| Crystal | Symmetry | Case | Method | Remark | Result |
|---|---|---|---|---|---|
| the reaction MoOCl4* → MoCl4* + O* on Mo(110) precovered with 5.3 NH per nm² | - | 1.12 nm² cell | harmonic transition-state theory on optB88-vdW//rev-vdW-DF2 | the same calculation in rev-vdW-DF2 missed its lab check on clean surfaces' barriers; the layer rearranges into a higher form than its reference, and a lower one may exist; a pose with a barely broken bond is lower; an adsorbed state may be short-lived; it may split as it lands; may be too fast, as any rise to the separated fragments isn't counted | base-10 logarithm of the forward reaction rate constant in s⁻¹ at 200 °C 10.8; base-10 logarithm of the forward reaction rate constant in s⁻¹ at 300 °C 11.1; base-10 logarithm of the forward reaction rate constant in s⁻¹ at 400 °C 11.3 |
| the gas-phase reaction SiH2Cl2 → SiHCl + HCl | - | - | transition-state theory on CCSD(T)//PBE0-D3(BJ) | not checked against measurements | decadic logarithm of k∞ in s⁻¹ at a temperature of 200 °C -19.0; decadic logarithm of k∞ in s⁻¹ at a temperature of 300 °C -13.1; decadic logarithm of k∞ in s⁻¹ at a temperature of 400 °C -9.0 |
| Ir(111)-(2×2)-O (θ = 1/4, fcc sites) | - | F atom (bonded to B; one of 2 alike) of intact adsorbed BF3, at a coverage of 0.98/nm² | r2SCAN+rVV10 | a bond of the surface opens | F–B bond length 1.35 Å; height relative to the topmost heavy atom of the surface before adsorption 2.2 Å |
| cubic BAs | - | H at an interstitial site (H(i)), lowest-energy structure taken separately for each charge | hybrid DFT (HSE06) | not checked against measurements | P_min (q = +1, EF at VBM), lowest principal value of the elastic dipole tensor Pij (P > 0 for expansion) 4.3 eV; middle of the three eigenvalues of the elastic dipole P, charge state q = +1, Fermi level pinned at the VBM, P > 0 for expansion 4.3 eV; largest elastic dipole eigenvalue at charge +1, Fermi energy at the valence-band maximum (positive if the lattice expands) 12.2 eV |
| unsupported (111) nanosheet comprising 2 cationic layers of c-ZrO2 (Fm-3m) | - | adsorbate-free, no symmetry breaking allowed | HSE06 on r2SCAN+rVV10 geometries | not checked against measurements; keeps its phase only while its symmetry is held; the k-mesh can miss a band edge | ionisation energy I (mean of top and bottom faces) 7.91 eV; mean of the top- and bottom-surface EAs 2.35 eV; calculated bandgap energy (counting any surface states) 5.57 eV |
| CH2C(C)CC(CH)CH adsorbed on Ru(10-15) | - | - | rev-vdW-DF2 | - | shortest interfacial C–Ru bond, adsorbate C to surface Ru 1.98 Å; longest intra-adsorbate C-C bond length 1.51 Å |
| SiF3CH3/t-MoSi2(112) (Si-terminated) | - | - | rev-vdW-DF2 | this method missed its lab check on binding energies | harmonic ΔG_ads at 200 °C, 10 Pa 0.83 eV; harmonic ΔG_ads at 300 °C, 10 Pa 1.06 eV; harmonic ΔG_ads at 400 °C, 10 Pa 1.28 eV |
| zinc blende SiGe | - | Fe at an interstitial site (Fe(i)), an ordered alloy, charge 0, spin 1, about Td symmetry, nucleus: Ge with 4 Si at 2.39 to 2.42 Å and 1 Fe at 2.80 Å, 2.8 Å from the atom with the most spin, mean of 6 alike | r2SCAN on HSE06 geometries | - | local spin population from Voronoi analysis -0.028 electrons |
| reaction dmap* → CH3CHCH2N(CH3)CH3* + O* on Al-terminated θ-CuAl2(001) | - | dmap: 1-dimethylamino-2-propoxide | rev-vdW-DF2 | this method missed its lab check; a structure isn't fully relaxed | energy barrier for the surface reaction from the adsorbed initial state 1.02 eV |
| amorphous SiO2 surface bearing 4.1 OH groups per nm² | - | bis(acetylacetonato)dicarbonylruthenium adsorbed on a full inhibitor layer of (dimethylamino)trimethylsilane (bound by SiMe3(NMe2) + H* → SiC3H9* + C2H7N; 2.8 per nm²), less one molecule per cell,, 1.45 nm² surface unit cell | optB88-vdW//r2SCAN+rVV10 | not checked against measurements; crowded by its periodic images; one patch of a glass that a learned potential made; the slab has a lower form | E_ads of the molecule (negative = bound) -1.00 eV |
| gaseous MoCl3Br2⁺ | - | singlet, cation of: dibromotrichloromolybdenum | r2SCAN-D4//ωB97X-D3(BJ) | a ground state's spin is unsure | E(triplet) − E(singlet) 0.58 eV |
| wurtzite AlN with In on 33.3% of the cation sites | - | (0001) film at +1% biaxial strain, one quasi-random Al32In16N48 cell | r2SCAN+rVV10 | not checked against measurements | lattice parameter a 3.274 Å; c-axis lattice constant 5.192 Å |
| gaseous tetrakis(dimethylamido)zirconium (Zr(NMe2)4) | - | C atom (bonded to 3 H and N; one of 8 alike), isolated molecule | r2SCAN on r2SCAN+rVV10 geometries | - | C Bader charge (ground state) 0.41 e; QTAIM charge of C in the presence of the core hole, including the hole's charge -0.75 e; spread of the C 1s initial-state shifts across like atoms (highest minus lowest) 0.18 eV |
| bare AlN(10-10) | - | surface Al atom (bonded to 4 N, and to In of the adsorbate; 1.0 Å below the adsorbate-free surface's top heavy atom) beside intact adsorbed InMe3, coverage 1.08 per nm² | r2SCAN ΔSCF on r2SCAN+rVV10 geometries | its lab check passed, but had no case like this; partly dissociated, with a bond stretched by over 18%; at best metastable, as a reacted form is lower | Al 2p3/2 BE shift from the substrate signal 0.08 eV; initial-state part of BE(Al 2p3/2) − BE(substrate Al 2p3/2) 0.09 eV; Al 2p3/2 final-state shift vs. the substrate line -0.01 eV |
| β-Si3N4 | - | Ti-vacancy pair (Ti(Si)–Vac(N)), charge -3, spin 1, on the N site with 3 Si at a mean 1.74 Å, about Cs symmetry, nucleus: Ti with 3 N at 2.02 to 2.11 Å and 2 Si at 2.48 Å, part of the defect and with the most spin | PBEsol on HSE06 geometries | not checked against measurements; the ground state is unsure | CQ(⁴⁷Ti) 43.9 MHz |
| zinc blende BP | F-43m, cubic | Sn substitutional on B (Sn(B)), charge state +1, free-carrier scattering neglected, defect concentration 1 × 10²⁰ cm⁻³, T = 300 K, RTA | r2SCAN + T-matrix and Boltzmann transport | this method missed its lab check on dopants that give free carriers | phonon frequency at 50% thermal conductivity accumulation 6.1 THz; MFP below which phonons contribute 50% of the lattice thermal conductivity 87 nm |
| aqueous cleavage of the Si-O bond of Si(OH)2-O in the ring Si(OH)2O(SiH2O)3 (a cluster model of SiO2) by acid hydrolysis with H3O⁺ | - | 3 added explicit waters, c(etchant) = 1 mol/L, along the associative path | ωB97M-V/SMD//B3LYP-D4 | this method missed its lab check; probably too high, as the hydronium must stay beside the bond | Gibbs energy of activation at 25 °C taken as the largest increase from the reactants or any preceding minimum 88.9 kJ mol⁻¹; decadic logarithm of the Eyring–Polanyi rate per bond in s⁻¹ at 25 °C with etchant at 1 mol dm⁻³ -2.8; log_10 of the per-bond second-order Eyring rate constant (M⁻¹ s⁻¹) at 25 °C in the dilute limit -2.8 |
| amorphous In-Ga oxide (In:Ga = 1:1) | - | In atom (bonded to 5 O and 1 H; to 6 O without the defect; 1.96 Å from the defect) at an O vacancy holding one H (charge +1; as H on metal; the missing O was bonded to 3 In and 1 Ga; nearest metals Ga at 1.9 Å, In at 2.2 Å, In at 2.5 Å, In at 2.8 Å and In at 3.2 Å) | DFT (r2SCAN) | such values missed their lab check, which had only other elements; a learned potential made the glass | C_Q(¹¹⁵In) -285 MHz; quadrupolar asymmetry parameter ηQ 0.34 |
| amorphous Al2O3 surface bearing 7.2 OH groups per nm² | - | bis(ethylbenzene)molybdenum adsorbed on a full inhibitor layer of (dimethylamino)trimethylsilane (bound by SiMe3(NMe2) + H* → SiC3H9* + C2H7N; 2.7 per nm²), less one molecule per cell,, 1.11 nm² surface unit cell | HSE06-D3(BJ)//r2SCAN+rVV10 | not checked against measurements; crowded by its periodic images; one patch of a glass that a learned potential made; the slab has a lower form | E_ads of the molecule (negative = bound) -1.06 eV |
| zinc blende GaAs | - | vanadium substitutional on Ga, spin-polarized, total moment 2 μB at charge state 0 and 3 μB at charge state -1 | HISS | from an extrapolated curve; such barriers missed their lab check, and real ones can be far lower | classical electron capture barrier at charge 0 from the configuration coordinate diagram 0.26 eV; Eb,p (classical, CC diagram, q = -1 before capture) 1.13 eV |
| carbon-bridged OSG (SiCOH) with bridging CH2:O = 1:3 (model Si32C16O48H32) | - | reaction Si-C + H2O → Si-OH + H-C of one molecule with one Si-C bond, single typical site: bond length 1.87 Å, Si under attack with 2 O and 2 C neighbors, departing C with 2 H and 2 Si neighbors and angles to the bond of 108°, 108° and 120° | r2SCAN+rVV10 | the glass is a bond-switching model | zero-point energy correction to the pre-reaction complex energy (relative to the free gas and the empty glass) 0.07 eV; change in zero-point energy from the isolated gas molecule and empty glass to the transition state -0.04 eV; zero-point vibrational energy correction to the reaction energy (isolated molecule and bare glass as reactants) 0.14 eV |
| Gd-doped wurtzite AlN with Gd on 8.33% of cation sites | - | (0001)-oriented film at -3% biaxial strain, single Al44Gd4N48 special quasirandom structure, monodomain | DFT (LDA) | not checked against measurements | elastic modulus C11 384 GPa; elastic modulus C12 178 GPa; elastic modulus C13 129 GPa; elastic modulus C33 394 GPa; elastic modulus C44 84 GPa |
| gas-phase reaction Si2H6 → SiH3SiH + H2 | - | - | ωB97M(2)//PBE0-D3(BJ) | not checked against measurements | reaction enthalpy at 298 K 236.8 kJ mol⁻¹ |
| Zn2SnO4 | P4122 | H on O's site, on the 8d site with 3 Zn + 1 Sn neighbours at a mean 2.04 Å | DD-RSH-CAM + a hydrogenic model with r2SCAN's band mass | the host's gap may be too wide; this method missed its lab check | charge-state transition level (+/0) referenced to the VBM 4.75 eV; donor ionization energy (+/0) 0.03 eV |
| Cu2O(100) with 5.6 bridging OH per nm² (a model of copper's native oxide), carrying the product of O-H* + MoCl5 → O-MoCl4* + HCl | - | reaction MoCl4* + H2 → MoHCl3* + HCl, cell footprint 1.43 nm², gas pressure set to 10 Pa | transition-state theory on r2SCAN+rVV10 | not checked against measurements; a lower path may exist | log10 of the net rate per site in s⁻¹ at 150 °C, ignoring competing reactions -11.2; log10 of the net rate per site in s⁻¹ at 250 °C, ignoring competing reactions -8.3; log10 of the net rate per site in s⁻¹ at 350 °C, ignoring competing reactions -6.5; log10 of the net rate per site in s⁻¹ at 450 °C, ignoring competing reactions -5.2 |
| reactant-side complex on the gas-phase abstraction pathway from RuOF4 + H to RuOF3 + HF | - | multiplicity = 2 | r2SCAN-D4//ωB97X-D3(BJ) | not checked against measurements | relative enthalpy ΔH at 298 K (isolated reactants taken as zero) 0.3 kJ mol⁻¹ |
| bare a-InGaZnO4 | - | Mo atom (in ClMoO2; bonded to 2 O and Cl, and to O of the surface) of reacted MoO2Cl2 (split into ClMoO2 (on Ga and O) and Cl (on Zn)), at a coverage of 0.86/nm² | r2SCAN+rVV10 | one small patch, and a learned potential made the glass; other products may be lower | shortest Mo–O bond 1.67 Å; largest bond length d(Mo–O) 1.78 Å; Mo–Cl bond length 2.23 Å; Mo–O bond length to the surface 1.78 Å; height relative to the topmost heavy atom of the surface before adsorption 0.6 Å |
| reaction cyclo[CH2CH2CH2CHCH]* → cyclo[CH2CH2CHCHCH]* + H* on Si-terminated TiSi(210) (axes b < c < a) | - | - | rev-vdW-DF2 | not checked against measurements | reaction energy with each species adsorbed separately 0.43 eV |
| unsupported (110) slab of rutile TiO2 (space group P42/mnm) containing 4 cation layers | - | peroxo groups on both faces, from 2 extra O on each per 38 Å², 2×1 cell | r2SCAN+rVV10 | not checked against measurements | γ_surf (mean of both faces, relative to the crystal and free O2 at 0 K) 1.57 J/m^2; oxygen adsorption energy E_ads per adatom in the peroxo configuration, with respect to the clean film and O2 (exothermic if negative) 0.879 eV; vacuum-level difference ΔE_vac between the two sides (absolute value) 0.00 eV; change in ionization potential relative to the bare film (from the bulk VBM, averaged over both surfaces) 0.27 eV |
| Co at the Σ9 (114)[1-10] symmetric tilt grain boundary in fcc Cu | - | substitutional at Cu site, 3.69 solute atoms/nm² | r2SCAN + Landauer transport | this method missed its lab check on pure metals' clean boundaries; a lower structure may exist; the solute hardly binds there; the solute's site lies off the boundary plane; the functionals differ widely on the added resistance; what a magnetic solute adds depends strongly on the functional; may not be converged | ΔγGB (specific resistance change from the clean GB) 0.070 fΩ m²; RA product 0.188 fΩ m²; average electron reflection coefficient 17.6 %; area-normalised Landauer conductance, G/A 0.9338 ×10¹⁵ S/m² |
| Mo5 cluster on Ti(0001) | - | unreacted adsorbed state | r2SCAN+rVV10 | this method missed its lab check; the slab's magnetism may be an artefact | energy of the heaped or upright form less the flat-lying form 0.76 eV |
| free pair of neutral carbon and magnesium atoms | - | lowest-energy electronic solution found, head-on encounter, energy as ECM | scalar-relativistic ωB97M-V | not checked against measurements | distance of closest approach at 1000 eV 0.2704 Å; distance of closest approach at 3000 eV 0.147 Å |